HSE06 gives CrPd5Te (space group No. 123) (at p = 8 GPa) a calculated band gap of 0.00 eV.

RPA@r2SCAN gives NaAlSiS4 (space group No. 82) a formation energy of -1.27 eV per atom.